DD-r2SCAN run on anatase (TiO2), v_Ti-H_i complex, most stable configuration of each charge state (remark: not checked against measurements) finished: lowest principal value of the elastic dipole tensor for q = -3, E_F = E_VBM (positive = expansive) = -1.2 eV, elastic dipole P_mid (intermediate eigenvalue, positive for outward expansion of the crystal), charge -3, E_F = VBM = 11.3 eV, largest principal value of the elastic dipole tensor in charge state -3 with the Fermi level at the VBM (positive for lattice expansion) = 12.8 eV
transition-state theory on optB88-vdW//r2SCAN+rVV10 run on bare cubic TaN(100), distorted, reaction Hf(MeCp)2Me(OMe) → Hf(MeCp)2(OMe)* + Me* (Hf(MeCp)2Me(OMe) = methoxo(methyl)bis(methylcyclopentadienyl)hafnium), 1.54 nm² supercell, gas pressure 10 Pa (remark: r2SCAN+rVV10 missed its lab check on sticking probabilities; a structure isn't fully relaxed; its electronic state is in doubt; no saddle was found; the ideal slab's distortion is peculiar to this cell; the product can fall back, so it assumes a further step that takes 1 s) finished: log10(r_net / s⁻¹) per site at 150 °C, competing reactions neglected = 4.1, log10(r_net / s⁻¹) per site at 250 °C, competing reactions neglected = 4.0, log10(r_net / s⁻¹) per site at 350 °C, competing reactions neglected = 1.5, log10(r_net / s⁻¹) per site at 450 °C, competing reactions neglected = -1.1
r2SCAN+rVV10 run on bare Cu(111) surface, full inhibitor layer of (dimethylamino)dimethyl(octyl)silane (bound by SiMe2(nOct)(NMe2) → SiC12H28N* + ½ H2), inhibitor coverage 1.3 nm⁻² (molecules), 1.48 nm² cell finished: ⟨d(C–Cu)⟩ for bonds to the surface = 2.23 angstrom, ⟨d(N–Cu)⟩ for bonds to the surface = 2.25 angstrom, mean Q_Bader of a molecule's largest adsorbed fragment = -0.43 e, change in the cell's dipole moment from the uninhibited surface (positive if its positive end points outward) = 1.20 e Å
r2SCAN on r2SCAN+rVV10 geometries run on Si(100)-(2×1) with every dimer capped by one OH and one H, the OH groups aligned on one side of the row, N atom (in C2H6N; bonded to 2 C, and to Si of the surface) of reacted Sn(NMe2)4 (split into C6H19N3Sn (with H from the slab, on Si) and C2H6N (on Si)), surface coverage 0.85 nm⁻² (remark: other products may be lower) finished: Bader effective charge of nitrogen in the ground state = -1.54 e, net Bader charge of the core-ionized nitrogen atom, core-hole charge included = -1.34 e, change in adsorbate Bader electron population from the ground state to the core-hole state (overestimates electron transfer) = 0.20
harmonic transition-state theory on optB88-vdW//rev-vdW-DF2 run on reaction Rh(EtCp)(CO)2* + H* → Rh(CO)2* + EtCpH* on Rh(111), EtCpH: 1-ethylcyclopentadiene (remark: the same calculation in rev-vdW-DF2 missed its lab check on barriers; the path may rise further; only an estimate, as no saddle converged) finished: log10 of the forward rate constant in site⁻¹ s⁻¹ at 200 °C and unit coverages = 1.1, log10 of the forward rate constant in site⁻¹ s⁻¹ at 300 °C and unit coverages = 3.2, log10 of the forward rate constant in site⁻¹ s⁻¹ at 400 °C and unit coverages = 4.7, log10 of the reverse rate constant in s⁻¹ at 300 °C, per site at unit coverages = 4.3
RPBE run on interstitial N segregated to the RuAl(110)/3C-SiC(111) interface with Si termination of the SiC, one impurity atom per 1.64 nm², near-coincidence match of 13:20 surface cells, in-plane rotation 16.1°, misfit accommodated by straining SiC 0.8% and -1.3% (remark: not checked against measurements; an idealized interface, with no sites tried inside the SiC) finished: E_seg at the most stable site, relative to a bulk RuAl interstitial site (negative = bound) = -1.39 eV
HSE06 on r2SCAN geometries run on a-InGaZnO4 obtained at a quenching rate of 270 K ps⁻¹, O atom (bonded to 1 In, 1 Ga and 2 Zn; 3.61 Å from the defect) at an O vacancy holding two H (charge +2; as one H on metal and a hydroxyl; the missing O was bonded to 1 In, 1 Ga and 2 Zn; nearest metals Ga at 1.8 Å, In at 2.1 Å, Zn at 2.4 Å, Zn at 2.5 Å and In at 3.5 Å) (remark: such values missed their lab check; a learned potential made the glass) finished: oxygen-17 quadrupolar coupling C_Q = 2.75 MHz
transition-state theory on r2SCAN+rVV10 run on bare W(110) surface, reaction MoCp2H2 → MoH(C5H5)2* + H* (MoCp2H2 = bis(cyclopentadienyl)dihydridomolybdenum), 1.13 nm² supercell, gas pressure 10 Pa (remark: this method missed its lab check on sticking probabilities; assumes that the H is carried off; the adsorbed molecule has a nearly broken bond) finished: log10(r_net / s⁻¹) per site at 150 °C, competing reactions neglected = 4.2, log10(r_net / s⁻¹) per site at 250 °C, competing reactions neglected = 4.2, log10(r_net / s⁻¹) per site at 350 °C, competing reactions neglected = 4.1, log10(r_net / s⁻¹) per site at 450 °C, competing reactions neglected = 4.1
HSE06-D3//r2SCAN+rVV10 run on adsorbed N2H4 on the hydroxylated (-111) surface of monoclinic ZrO2, with 4.5 bridging OH groups per nm², intact molecule, surface coverage 0.75 nm^-2 (remark: not checked against measurements) finished: energy of adsorption, negative when adsorption is favorable = -1.38 eV
DFT-PBEsol run on hydroxylated m-HfO2(-111) with 2.3 terminal OH, 2.3 bridging OH and 2.3 adsorbed H2O per nm², band of the wag of OH2 bonded to Hf (mixed with the rock of OH2 bonded to Hf; the higher in wavenumber of 2 such; 3 modes per cell), 1.3 nm² per periodic cell (remark: not checked against measurements; rough, from few k-points) finished: in-plane infrared intensity I_x + I_y per cell = 320 km/mol
harmonic transition-state theory on optB88-vdW//rev-vdW-DF2 run on CH2CC* -> CHCC* + H* on IrSi(011) with Si termination, in the b < a < c setting (remark: the same calculation in rev-vdW-DF2 missed its lab check on barriers) finished: log10 of the rate constant of the forward reaction in s⁻¹ at 200 °C = 1.7, log10 of the rate constant of the forward reaction in s⁻¹ at 300 °C = 3.7, log10 of the rate constant of the forward reaction in s⁻¹ at 400 °C = 5.1, log10 of the reverse rate constant in s⁻¹ at 300 °C, per site at unit coverages = 7.6
LAK on r2SCAN geometries run on In-Ga-Zn oxide (amorphous, 4:1:1 metal atomic ratio), O atom (bonded to 3 In and 1 Ga; 3.19 Å from the defect) at interstitial H (charge -1; as H on metal; nearest metals In at 1.7 Å, In at 2.1 Å, In at 3.1 Å, Ga at 3.2 Å and Ga at 3.4 Å) (remark: such values missed their lab check; a learned potential made the glass; usually not the lowest form at this charge; the sign means little, as η is near 1) finished: oxygen-17 quadrupolar coupling C_Q = -3.18 MHz
scalar-relativistic MP2 run on an isolated pair of neutral O and Si atoms, lowest electronic state found, head-on collision, by centre-of-mass energy (remark: not checked against measurements) finished: distance of closest approach r_0 at E = 1000 eV = 0.3179 angstrom, distance of closest approach r_0 at E = 3000 eV = 0.1874 angstrom
CCSD(T)//ωB97X-D3(BJ) run on dissociative ionization of gaseous BBrI2 into BBrI + I⁺ + 2 e⁻ by electron impact (remark: not checked against measurements) finished: thermodynamic threshold (T = 0 K) = 13.54 eV
DFT-r2SCAN run on interfacial B at coincident Ru(0001)/TaN(0001) (WC type, Ta-terminated), preferred interstitial site, one solute in every 1.01 nm², 16:13 surface cells coincident, 13.9° twist, TaN lattice strained by 2.2% and 2.2% (remark: not checked against measurements; an idealized interface, with no sites tried inside the TaN) finished: segregation energy from interstitial solution in bulk ruthenium (negative when the solute is bound) = -1.73 eV
DFT-r2SCAN run on BP (space group F-43m), Frank partial of interstitial type, Burgers vector 1/3⟨111⟩, line along ⟨110⟩, fault plane (111), lowest core structure found, dipole array with cores 16 Å apart (remark: the same calculation in HSE06 missed its lab check; the cell has little or no gap, so it may not be converged; an electronic state is unsure; bands overlap or are partly filled) finished: energy of the highest occupied state above the bulk valence band maximum, taken over both cores, for a bulk band gap of 1.42 eV = 0.95 eV, E_LUMO − E_VBM(bulk), lowest over both cores (bulk E_g = 1.42 eV) = 0.94 eV
ωB97M-V//ωB97X-D3(BJ) run on the gas-phase dissociation InMe2(SMe)⁻ → InMe2⁻ + SMe (remark: not checked against measurements) finished: energy change on dissociation at 0 K = 2.45 eV
r2SCAN+rVV10 run on a free-standing (010) film of 8 cation layers cut from non-polar orthorhombic (Pbcn) Hf0.5Zr0.5O2, indexed on a 4.9 × 5.7 × 5.2 Å cell, Hf and Zr in alternate planes, bare (remark: not checked against measurements) finished: interplanar spacing of cation planes 7 and 8, indexed from the surface with the higher vacuum energy level = 2.774 angstrom
PBE0-D3(BJ)/SMD//B3LYP-D4 run on aqueous oxidation of the Si-H bond of Si(OSiH3)3-H (a cluster model of silicon's native oxide) by ClO⁻, microsolvated by 3 additional H2O, c(etchant) = 1 mol/L, oxidation in multiple steps (remark: this method missed its lab check) finished: relative Gibbs energy of the pre-reactive complex (25 °C, separated reactants as zero) = 42.5 kJ/mol, Gibbs free energy change at 25 °C from the separated reactants to transition state 1 (Si-O bond-forming step) = 48.2 kJ/mol, ΔG_IM relative to the sum of the isolated reactants (adduct intermediate, T = 25 °C) = 36.9 kJ/mol, Gibbs energy of the second transition state relative to the separated reactants (H-O forms, Si-H breaks and O-Cl breaks, 25 °C) = 58.3 kJ/mol, ΔG_PC relative to isolated reactants (T = 25 °C) = -399.4 kJ/mol
DFT-r2SCAN run on interstitial-type H defect near the boundary of non-crystalline SiO2 on non-crystalline InGaZnO4, 4.1 Å deep in the amorphous SiO2 measured from interface #2, number of bonds: 1 to O for charge +1 e, 1 to Si for charge -1 e (remark: one site in one model; shallow levels aren't counted) finished: equilibrium charge state over the entire bandgap of amorphous InGaZnO4 = 1 e
RPBE at r2SCAN's lattice run on alpha-quartz SiO2 (space group P3221), F_O-Mg_Si complex, q = -1, point group C1 finished: d(F–Si) at the defect = 1.627 angstrom
r2SCAN+rVV10//rev-vdW-DF2 run on RuOF adsorbed on O-precovered Ru(0001) with 7.9 O atoms per nm², slab cell with a surface area of 1.02 nm² (remark: the same calculation in rev-vdW-DF2 missed its lab check on clean surfaces; may be bound too weakly, as this method favours another spin) finished: E_ad (negative = bound) = -4.00 eV, adsorption energy penalty vs. the clean surface (positive = weaker binding) = 1.29 eV
scalar-relativistic r2SCAN run on an isolated pair of neutral Li and Bi atoms, lowest electronic state found, spin-unrestricted finished: ⟨S²⟩(R = 1.5 Å) = 0.00, ⟨S²⟩(R = 1.6 Å) = 2.01, ⟨S²⟩(R = 1.8 Å) = 2.01, ⟨S²⟩(R = 2 Å) = 2.01, ⟨S²⟩(R = 2.2 Å) = 2.01, ⟨S²⟩(R = 2.4 Å) = 2.01
HSE06 on r2SCAN+rVV10 geometries run on Ca/Ta co-substituted wurtzite GaN with cation-site fractions of 4.17% Ca and 2.08% Ta, cell relaxed to zero stress, single Ga45Ca2TaN48 SQS, lowest-energy polarization inversion path found with no imposed uniformity, 48 f.u. (remark: not checked against measurements) finished: ΔE_sw (switching barrier) = 102.6 meV per formula unit
r2SCAN-D4//ωB97X-D3(BJ) run on gas-phase dissociation ZrCl4(SMe2) → ZrCl4 + Me2S (remark: not checked against measurements) finished: bond strength (BDE, 0 K) = 0.74 eV
ωB97M-V//PBE0-D3(BJ) run on gas-phase reaction Ag(hfac)(NCMe) → Ag(hfac) + MeCN, NCMe: acetonitrile, hfac: hexafluoroacetylacetonato (remark: not checked against measurements) finished: bond dissociation enthalpy, ΔH_298 = 91.2 kJ/mol, Gibbs free energy change of the reaction at 298 K and 1 bar = 55 kJ/mol, Gibbs free energy change of the reaction at 500 K and 1 bar = 27 kJ/mol, Gibbs free energy change of the reaction at 700 K and 1 bar = -1 kJ/mol
PBE0-D3(BJ)//ωB97X-D3(BJ) run on the gas-phase protolysis MoO2F2 + HCl → MoO2ClF + HF (remark: the same calculation in ωB97M-V missed its lab check on activation energies) finished: activation enthalpy ΔH‡ at 298 K for the singlet pathway from isolated reactants = 31.3 kJ/mol
DFT-r2SCAN run on Ge (space group Fd-3m), substitutional C on the Ge site at the 30° Shockley partial dislocation, Burgers vector 1/6⟨112⟩, line along ⟨110⟩, glide plane (111), core structure: glide set, with its core atoms paired along the line, one defect per 16.1 Å of line (remark: this method missed its lab check in Si) finished: binding energy to the dislocation (positive = attractive) at a Fermi level 0.09 eV above the VBM = 0.57 eV, binding energy to the dislocation (positive = attractive) at a Fermi level 0.23 eV above the VBM = 0.57 eV
PBE0-D3(BJ) run on gas-phase reaction Te(OiPr)2 + NH3 → Te(NH2)(OiPr) + iPrOH finished: absolute wavenumber of the transition state's imaginary normal mode = 213 cm⁻¹, d(N-H) of the breaking bond in the transition state = 1.504 angstrom, d(Te-O) of the breaking bond in the transition state = 2.218 angstrom, forming O-H bond length in the transition state = 1.056 angstrom, forming Te-N bond length in the transition state = 2.218 angstrom
B2GP-PLYP-D3(BJ)//ωB97X-D3(BJ) run on the gas-phase dissociation C2F5I → CF3CFI + F, parent molecule: pentafluoroiodoethane (remark: not checked against measurements) finished: bond strength (BDE, 0 K) = 4.76 eV
DFT-r2SCAN run on antipolar orthorhombic (Pbca) HfO2 with Zr on 50% of the cation sites, with the dopants filling adjacent cation planes in turn, normal to the polar phase's a axis, variable-cell relaxation to zero stress, Hf16Zr16O64 supercell finished: min(a_pc, b_pc, c_pc) = 5.025 angstrom, intermediate pseudo-cubic cell parameter = 5.080 angstrom, largest pseudocubic lattice parameter = 5.250 angstrom
optB88-vdW//r2SCAN+rVV10 run on beta-Si3N4 (0001) with 6.0 OH and 6.0 NH groups per nm², reaction C4H12NOSi* + H* → C4H13NOSi at a full inhibitor layer of bis(dimethylamino)dimethylsilane (bound by SiMe2(NMe2)2 + H* → SiC4H12N* + C2H7N; 2.0 per nm²), in-plane cell area 1.50 nm² (remark: r2SCAN+rVV10 missed its lab check on layers' densities and losses; the products lie above the transition state; the slab has a lower form) finished: activation barrier = 2.56 eV